Computed values

## tetragonal ordered SrTi0.5Zr0.5O3 (No. 123)
PBEsol results
calculated energy gap: 1.84 eV